DFT results

formula; symmetry; system; functional; remark; result
three-step thermal ALD of RhAl with RhF6, Al(CH3)2Cl and H2 pulses, in that order, on RhAl(110) with mixed Al–Rh termination; -; doses: 10 Pa for 2 s then 100 Pa for 10 s then 100 Pa for 10 s, with 5 s purges; a mean-field microkinetic model on RPBE//rev-vdW-DF2 (worse than guessing on published processes); "this model missed its lab check; saturation is unsure, as dense layers rebuild the surface; self-limited growth"; "net Al gain per ALD cycle at a substrate temperature of 300 °C 4.1 atoms/nm²; net Rh gain per ALD cycle at a substrate temperature of 300 °C 4.0 atoms/nm²"
Si at the (10-13)[1-210] symmetric tilt grain boundary in hcp Ru; -; substitutional at Ru site, 2.25 solute atoms/nm²; r²SCAN + Landauer transport; "this method missed its lab check on pure metals' clean boundaries; may not be converged"; "additional specific resistance due to the solute 0.149 fΩ m²; specific resistance 0.467 fΩ m²; electron reflection coefficient R (mean) 45.1 %; area-normalized Landauer conductance 0.9649 ×10¹⁵ S/m²"
missing oxygen atom in amorphous In-Ga-Zn oxide with In, Ga and Zn in the atomic ratio 4:2:3; -; mean over samples, EF = Ec, versus ½O2; DD-PBE0; "a learned potential made the glass; not checked against measurements"; "ΔEf of the most stable configuration among the sites, q = +2 2.59 eV; ΔEf of the most stable configuration among the sites, q = 0 2.44 eV"
alpha-quartz SiO2; P3221; B on Si's site next to Ga on Si's site, charge -1, spin 1/2, about C1 symmetry, nucleus: Ga with 4 O at 1.78 to 1.91 Å, part of the defect, 1.91 Å from the atom with the most spin; hybrid DFT (HSE06); the isotropic part lacks core polarization; "isotropic hyperfine parameter a(⁶⁹Ga) -76.5 MHz; axial hyperfine coupling constant b of ⁶⁹Ga (with A∥ = a + 2b) 1.84 MHz"
clean TiN (100) facet; -; "reaction [C5H4N]* + Ru(EtCp)(dmpd) → dmpd* + [C5H4N]Ru(EtCp)* (Ru(EtCp)(dmpd) = (2,4-dimethylpentadienyl)(ethylcyclopentadienyl)ruthenium) at a full inhibitor layer of pyridine (bound by pyridine → C5H4N* + ½ H2; 4.5 per nm²), less one molecule per cell,, cell footprint 1.78 nm², gas pressure set to 10 Pa"; transition-state theory on rev-vdW-DF2//r²SCAN+rVV10; "not checked against measurements; a structure isn't fully relaxed; from a constrained structure, not a true saddle; its electronic state is in doubt; with estimated vibrations"; lg(k/s⁻¹) for the reaction starting from the adsorbed state, 250 °C -52.6
gas-phase conversion of Pt(CH2CHCH2)2 to Pt(CH2CHCH2)(SiH3) via silylation by Si2H6 with release of SiH3CH2CHCH2; -; -; r²SCAN-D4//ωB97X-D3(BJ); not checked against measurements; singlet TS enthalpy at 298 K with respect to the isolated reactants (step 1 of 2) 35.7 kJ/mol
gas-phase dissociation n-C3F7OCH3 → CH3OCFCF2CF3 + F; -; parent molecule: heptafluoropropyl methyl ether; PBE0-D3(BJ)//ωB97X-D3(BJ); not checked against measurements; bond dissociation energy at 0 K 4.96 eV
MoCl2 adsorbed on Mo(110) precovered with 7.1 Cl per nm²; -; 1.12 nm² cell; optB88-vdW//rev-vdW-DF2; "the same calculation in rev-vdW-DF2 missed its lab check on clean surfaces; the layer rearranges into a higher form than its reference, and a lower one may exist"; "E_form (ref. Mo(s), HCl(g), H2(g)) -1.15 eV; ΔΔE_ads vs. clean surface (positive = weaker binding) 1.95 eV"
clean Si(111)-2×2 with adatoms; -; band of the umbrella of SiH3 bonded to Si (one mode per cell) at the reacting site after the step Si2H6(g) → Si2H5* + H* (at an adatom and the nearest rest atom (bare Si and bare Si)), cell covering 1.5 square nanometres; DFT-PBEsol; the product may have lower forms; harmonic vibrational frequency 807 cm^-1
B-Ta2O5; C2/c; interstitial Cr; G₀W₀@r²SCAN + r²SCAN relaxation energies; "a lower state may be missing; less sure for a partly filled d or f shell; an unsure finite-size correction; the carriers may be the host's own; a charge may not be stable; the host's gap is unsure; not converged with the cell's size; not checked against measurements"; charge-state transition level (6+/5+) referenced to the VBM 0.45 eV
amorphous In-Ga-Zn-O (In:Ga:Zn = 1:1:2); -; "H atom (neighbours Zn at 1.75 Å (which has 3 O), In at 1.90 Å (4 O); nearest O at 2.97 and 2.99 Å) at an O vacancy holding one H (charge +1; as H on metal; the missing O was bonded to 2 In and 2 Zn; nearest metals Zn at 1.9 Å, In at 2.1 Å, In at 2.5 Å, Zn at 3.0 Å and Ga at 3.4 Å)"; LAK on r²SCAN geometries; "such values missed their lab check, which had only other elements; a learned potential made the glass"; "²H C_Q 0.048 MHz; electric field gradient asymmetry parameter 0.54"
Si32C16O48H32 model of organosilicate glass (SiCOH) in which one bridge in four is CH2; -; reaction Si-O + HCl → Si-Cl + H-O of one molecule with one Si-O bond, at the transition state for one 1.63 Å bond selected for low TS energy, attacked Si coordinated to 3 O and 1 C, leaving O to 2 Si at 130° to that bond; r²SCAN+rVV10; "the glass is a bond-switching model; the attacked bond doesn't fully break"; "distance between the attacked Si and the leaving O 1.85 Å; distance between the attacked Si and the Cl of the molecule 2.53 Å; Cl(molecule)–H(transferred) distance 1.85 Å; r(leaving O···transferred H) 1.01 Å"
a-InGaZnO4 (cooling rate 3 K/ps); -; "In atom (with a share of the trapped electrons; neighbours O at 2.21, 2.26, 2.39, 2.40 and 2.40 Å; nearest metal Ga at 3.07 Å; 1.78 Å from the defect) at an O vacancy (charge 0; the missing O was bonded to 3 In and 1 Zn; nearest metals Zn at 1.7 Å, In at 1.8 Å, In at 2.6 Å, In at 3.1 Å and In at 3.3 Å)"; LAK on r²SCAN geometries; "such values missed their lab check, which had only other elements; a learned potential made the glass"; "C_Q (e²qQ/h) of ¹¹⁵In -222 MHz; electric field gradient asymmetry parameter 0.44"
breakup of the adsorbed nickel complex Ni(cyclo[CCHCHCHCH])(CH2CHCH2) into surface-bound Ni(CH2CHCH2) and cyclo[CCHCHCHCH] fragments on NiAl(110) terminated by aluminum and nickel; -; -; harmonic transition-state theory on optB88-vdW//rev-vdW-DF2; the same calculation in rev-vdW-DF2 missed its lab check on barriers; "log10 k_fwd (s⁻¹) at 200 °C 7.2; log10 k_fwd (s⁻¹) at 300 °C 8.3; log10 k_fwd (s⁻¹) at 400 °C 9.1; log10 kb (s⁻¹ per site, unit coverages) at 300 °C 9.5"
amorphous HfO2 with 6.7 OH per nm²; -; "tetrakis(tert-butoxo)hafnium adsorbed on a full inhibitor layer of aniline (bound by aniline + OH* → C6H6N* + H2O; 4.2 per nm²), less one molecule per cell,, 1.19 nm² cell"; r²SCAN+rVV10; "crowded by its periodic images; one patch of a glass that a learned potential made"; "nearest-neighbour distance from the molecule's H to inhibitor C 2.44 Å; precursor Hf height above the top non-hydrogen atom of the undisturbed layer 1.2 Å; Q_Bader(adsorbate) -0.01 e"
O atom transfer from adsorbed MoOBr2 to the Si-terminated Mo3Si(110) surface, leaving MoBr2*; -; -; rev-vdW-DF2; -; "dTS(Mo-O), breaking bond 2.77 Å; abs(ν_imag) at the TS, rigid slab 55 cm^-1; net Bader charge of the adsorbate at the transition state -1.53 e; ΔZPE‡ (forward) -0.01 eV"
adsorbed Cl2 on bare Rh(111); -; coverage 1.01 per nm², reacted: split into 2 × Cl (on Rh), 1 Cl-Cl bond opened; r²SCAN+rVV10; -; "net Bader charge on the adsorbate's original atoms -0.82 e; work function change upon adsorption -0.04 eV"
bimolecular gas-phase addition step NH3 + MoO2Cl2 → MoO(NH2)(OH)Cl2; -; -; PW6B95-D3(BJ)//ωB97X-D3(BJ); not checked against measurements; H(TS) − H(separated reactants) at 298 K on the singlet (S = 0) surface 96.7 kJ/mol
β-phase Si3N4 (0001) surface with areal densities of 6.0 NH2/nm² and 6.0 NH/nm²; -; band of the antisymmetric C-H stretch of CH3 bonded to N (2 modes per cell) at the reacting site after the step N-H* + SiMe3(NMe2) → N-SiMe2(NMe2)* + CH4, cell covering 1.5 square nanometres; r²SCAN+rVV10; the product may have lower forms; "d_avg of the bonds involved in the stretching mode 1.092 Å; interatomic force constant along the bond axis, from the Cartesian Hessian 29.9 eV/Å²"
single adatom of Ru on Cu(100) with one quarter of its top-layer sites taken by Ni; -; -; r²SCAN+rVV10; the added element's arrangement is assumed; "nearest Ni neighbor distance at the minimum-energy binding site 2.29 Å; height h at the preferred adsorption site, above the top atom of the clean surface 1.55 Å; Bader charge in the most favourable adsorption site -0.01 e; size of the adatom's Hirshfeld spin moment at its lowest-energy binding site 2.34 μB"
Pca2_1 ZrO2:(Al,Sc) with 3.12% Al and 3.12% Sc on the cation sublattice and 1.56% charge-compensating V_O on the O sublattice; -; unstressed, one Zr30AlScO63 special quasi-random structure, single-domain, long axis labelled 1, positive 3 along the polarization relative to the fluorite parent phase; r²SCAN+rVV10; -; "electronic (clamped-ion) part of the piezoelectric coefficient e33 0.61 C/m²; ionic contribution to the piezoelectric coefficient e33 -2.27 C/m²; clamped-ion C33 427 GPa"
beta-Ga2O3; C2/m; Te on O's site, on the O site with 3 Ga neighbours at a mean 1.91 Å, net spin 1 μB at charge +3 and 0 μB at charge +2; DD-r²SCAN; one charge is never the lowest (negative U); "charge-state transition level (3+/2+) referenced to the VBM 2.12 eV; charge-state transition level (3+/2+) under the CBM 3.43 eV"
quartz-type germanium oxide; -; vacancy–H complex (V(O)–H(i)), charge +1, atom: Ge with 3 O at 1.74 to 1.95 Å and 1 Ge at 2.50 Å, 1.3 Å from the defect; HSE06 ΔSCF on r²SCAN geometries; such values missed their lab check; change in germanium 2p binding energy from its perfect-crystal value 0.89 eV
aqueous oxidation of the Si-H bond of SiH(SiH3)2-H (a cluster model of silicon) by H2O2 with H3O⁺; -; 3 additional explicit water molecules, 1 M preassociated etchant, single-step oxidation; LC-ωPBE-D3(BJ)/SMD//B3LYP-D4; this method missed its lab check; "G_rel of the reactant complex (RC) at 25 °C, with the infinitely separated reactants set to zero 16.9 kJ/mol; Gibbs free energy of activation relative to the separated reactants at 25 °C (Si–O and H–O forming, Si–H and O–O breaking, 2 H transferred) 164.5 kJ/mol; Gibbs free energy of the product complex relative to the separated reactants at 25 °C -393.7 kJ/mol"